| crystal | space group | system | theory | nearest-neighbour Na–P distance, charge state -2 [Å] | off-centre displacement of the Na atom at charge -2 [Å] |
|---|---|---|---|---|---|
| ordered In₀.₅Al₀.₅P | P4̄m2 | Na_In center | DFT-HSE06 | 2.61 | 0.01 |